First-principles data

| formula | space group | system | method | remark | result |
|---|---|---|---|---|---|
| Na2PdS2 | Cmc21 | - | HSE | - | calculated least direct gap 2.60 eV |
| Pd7Tl | Fm-3m | - | r²SCAN | - | calculated band gap 0.00 eV |
| LiVOF3 | P2_1 | - | r2SCAN+U | without scattering by spins | lattice thermal conductivity along a at 300 K by the Boltzmann equation in r2SCAN+U 3.63 W/(m K); lattice thermal conductivity along b at 300 K by the Boltzmann equation in r2SCAN+U 3.80 W/(m K); lattice thermal conductivity along c at 300 K by the Boltzmann equation in r2SCAN+U 2.16 W/(m K); lattice thermal conductivity in its best direction at 300 K by the Boltzmann equation in r2SCAN+U 3.80 W/(m K); mean lattice thermal conductivity with one isotope of each element at 300 K by the Boltzmann equation in r2SCAN+U 3.08 W/(m K) |
| SrPd4Ga6 | P-6m2 | - | phonons alone in r2SCAN, at 300 K | - | mean free path of electrons at 300 K in r2SCAN, with any correction for spin-orbit coupling 7.4 nm; phonon-limited resistivity at 300 K 21.17 μΩ cm |
| CeHf3O8 | P1 | - | Boltzmann equation in r2SCAN | - | share of the lattice thermal conductivity that is tunnelling between modes at 300 K by the Boltzmann equation in r2SCAN 9.30 %; ratio of the best direction's lattice thermal conductivity to the worst's at 300 K by the Boltzmann equation in r2SCAN 1.23; lattice thermal conductivity in its worst direction at 300 K by the Boltzmann equation in r2SCAN 4.50 W/(m K); mean width of the phonons, as a share of their frequency, at 300 K by the Boltzmann equation in r2SCAN 2.48 %; mean lattice thermal conductivity in r2SCAN at 300 K 5.05 W/(m K) |
| MoCoSi | Pnma | - | GGA-PBEsol | - | density 8.26 g/cm³; energy above competing phases 21 meV/atom; states at Fermi level 0.74 per eV per atom |
| Cu2CdSiTe2Se2 | Fmm2 | temperature: 600, carriers: electrons, doping: 19 | AMSET, without screening, in r2SCAN with spin-orbit coupling | - | mobility of electrons at 600 K by AMSET 196 cm²/(V s); Seebeck coefficient with 10¹⁹ electrons per cm³ at 600 K by AMSET -220 μV/K; peak power factor with electrons at 600 K by AMSET 11.8 μW/(cm K²) |
| LiNbO2 | P63/mmc | - | r²SCAN | - | mean screening shift of O 1s 1.10 eV |
| Ca4Ta6O19 | I23 | - | the Bethe-Salpeter equation (on r2SCAN's bands) | - | binding energy of the lowest singlet exciton by the Bethe-Salpeter equation 0.509 eV; height of the lowest singlet exciton above the lowest triplet 31.8 meV; best-polarised oscillator strength of the first bright exciton 1.8 per nm³; total oscillator strength of the first bright exciton 1.82 per nm³; separation of the lowest singlet from the first that isn't dark 152 meV; height of the first bright exciton above the lowest singlet 152 meV |
| KAgCd | Imm2 | - | r²SCAN | - | formation energy -0.03 eV per atom |
| Al2MoO6 | P42/mnm | - | r²SCAN | - | shear modulus 136 GPa; Young's modulus 341 GPa |
| Rb5AsS4Br2 | Amm2 | - | HSE | - | calculated least direct gap 3.44 eV |
| Rb2Zn5As4 | Cmcm | - | strained cells' stresses (r2SCAN+rVV10) | - | longitudinal modulus, as AMSET was given it 98 GPa |
| InGeSe | R-3m | - | HSE06, with r2SCAN's spin-orbit correction | - | calculated band gap in the photodiode 0.73 eV |
| MoAl4 | Cm | - | r²SCAN | - | London penetration depth without defects in r2SCAN, with any correction for spin-orbit coupling 115 nm; coherence length without defects in r2SCAN, with any correction for spin-orbit coupling 454 nm; product of λ and the phonons' mean square energy 320.7 meV²; logarithmic mean energy of the phonons that couple in r2SCAN, with any correction for spin-orbit coupling 24.0 meV |
| promethium oxide (Pm2O3) | Ia-3 | - | r2SCAN+rVV10 | 4f levels left out | calculated band gap 4.16 eV |
| Zn3Te2Se | Cc | - | HSE | - | calculated least direct gap 2.22 eV |
| La2SiO5 | P21/c | - | r2SCAN with the gap of HSE06, with independent particles | - | highest principal long-wave refractive index 1.87; energy of the single oscillator that stands for its dispersion 10.9 eV |
| Al2Sn4O10(O2) | P-1 | (001) surface | r2SCAN+rVV10 | - | ionization potential 6.54 eV |
| Mg3Ga | Pm-3m | - | Meep, on r2SCAN | - | wire-grid extinction ratio at 365 nm 26.2 dB; wire-grid transmittance at 365 nm 81 % |
| WMo2NiB3 | Cmcm | gap: HSE06 | an index that was given by hand | with an index that was given by hand | mask's difference in best focus between two pitches 10.2 nm; thickness for an optical density of 3 at 193 nm 45 nm; contrast of the mask's dense lines 92.7 %; film's refractive index n at 193 nm 1.40; film's extinction coefficient k at 193 nm 2.42 |
| Hf3Ga2 | P4/mbm | - | GGA-PBEsol | - | bulk modulus 131 GPa |
| 1T-iridium ditelluride | - | - | r2SCAN, for the best-conducting or the mean polarisation | above a zero of ε1 at 1.90 eV that is too damped to count | energy of the lowest plasmon for the best-conducting or the mean polarisation 8.61 eV |
| Li3Ni4CoO8 | C2/m | - | r²SCAN | the magnetic order is undecided | largest atomic moment 1.59 μB; magnetisation 0.17 T; size of the spin polarisation at Fermi level 100 %; lead of parallel spins over the best other order -63 meV per magnetic atom |
| YGe64 | P-43m | - | r²SCAN | - | highest vibration at Γ, without the longitudinal shift 303 cm⁻¹; lowest optical vibration 56 cm⁻¹; frequency of Y in step with its own copies 181.9 cm⁻¹ |
| Hf3CSb | Pm-3m | - | r²SCAN | - | net magnetic moment 0.00 μB per atom |
| beta-cadmium indium selenide(110) surface | I-4 | - | r2SCAN+rVV10 | may be polar | surface energy 0.67 J/m² |
| aluminum niobate (AlNbO4) | P2/c | - | HSE | - | calculated least direct gap 4.90 eV |
| BaRhCd | Pnma | (112) surface | r²SCAN | perhaps lowered by a distortion | surface energy 0.61 J/m² |
| Ba2Sc2O5 | Pbam | - | HSE | - | calculated least direct gap 4.32 eV |
| SrV3O7 | Pmmn | - | HSE06, on the structure from r2SCAN+U, of the electrons alone, at long wavelengths | - | refractive index 1.870; birefringence 0.035 |
| ilmenite cadmium titanate | - | - | r²SCAN | - | electronic permittivity by r2SCAN 5.18 |